DFT results

At the CCSD(T)//ωB97X-D3(BJ) level, the gas-phase dissociative ionization e⁻ + HfBr(NMe2) → HfBr + NMe2⁺ + 2 e⁻ (remark: not checked against measurements; the spin-orbit correction may lower a closed shell slightly too much; a ground state's spin is unsure; the ion is taken intact, though it has a lower isomer) shows a thermochemical threshold energy at 0 K of 13.15 eV. At the r²SCAN-D4//ωB97X-D3(BJ) level, the gas-phase ion-pair formation e⁻ + nPrOH → CH2CH2OH⁺ (rearranged) + CH3⁻ + e⁻ (parent molecule: 1-propanol) (remark: not checked against measurements) shows a thermochemical threshold energy at 0 K of 10.01 eV. At the ωB97M-V//ωB97X-D3(BJ) level, gas-phase negative ion formation via e⁻ + As(O)H2 → AsH2 + O⁻ (remark: not checked against measurements) shows a thermochemical threshold energy at 0 K of 1.79 eV. At the PBE0-D3(BJ)//ωB97X-D3(BJ) level, the gas-phase dissociative ionization e⁻ + ZrCl4(C2H4) → ZrCl3(C2H4)⁺ + Cl + 2 e⁻ (remark: not checked against measurements) shows a thermochemical threshold energy at 0 K of 11.15 eV. According to B2GP-PLYP-D3(BJ)//ωB97X-D3(BJ), the gas-phase dissociative electron attachment e⁻ + SiF2Br2 → SiF2Br + Br⁻ (remark: not checked against measurements) has a thermochemical threshold energy at 0 K of 0.79 eV. According to PBE0-D3(BJ)//ωB97X-D3(BJ), the gas-phase dissociative ionization e⁻ + HfCl4(NMe3) → HfCl3(NMe3) + Cl⁺ + 2 e⁻ (remark: not checked against measurements) has a thermochemical threshold energy at 0 K of 18.03 eV. At the ωB97M-V//ωB97X-D3(BJ) level, the gas-phase ion-pair formation e⁻ + GaMe2(Me-amd) → GaMe(Me-amd)⁺ + CH3⁻ + e⁻ (Me-amd: N,N'-dimethylacetamidinato) (remark: not checked against measurements) shows a thermochemical threshold energy at 0 K of 8.37 eV. At the PBE0-D3(BJ)//ωB97X-D3(BJ) level, the gas-phase ion-pair formation e⁻ + AsMe2(SMe) → AsMe2⁺ + SMe⁻ + e⁻ (remark: not checked against measurements) shows a thermochemical threshold energy at 0 K of 8.76 eV. According to B2GP-PLYP-D3(BJ)//ωB97X-D3(BJ), the gas-phase dissociative electron attachment e⁻ + InH(NMe2)2 → InH(NMe2)⁻ + NMe2 (remark: not checked against measurements) has a thermochemical threshold energy at 0 K of 0.89 eV. According to B2GP-PLYP-D3(BJ)//ωB97X-D3(BJ), the gas-phase electron-impact dissociative ionization MnCl(CO)4 + e⁻ → Cl⁺ + Mn(CO)4 + 2e⁻ (remark: not checked against measurements; a ground state's spin is unsure; spin-contaminated) has a thermochemical threshold energy at 0 K of 16.83 eV. According to B2GP-PLYP-D3(BJ)//ωB97X-D3(BJ), the gas-phase dissociative ionization e⁻ + SiH(NiPr2) → SiH + NiPr2⁺ (rearranged) + 2 e⁻ (remark: not checked against measurements) has a thermochemical threshold energy at 0 K of 9.08 eV. At the PBE0-D3(BJ)//ωB97X-D3(BJ) level, the gas-phase ion-pair formation e⁻ + SiCl4(PMe3) → SiCl4⁻ + PMe3⁺ + e⁻ (remark: not checked against measurements) shows a thermochemical threshold energy at 0 K of 7.12 eV.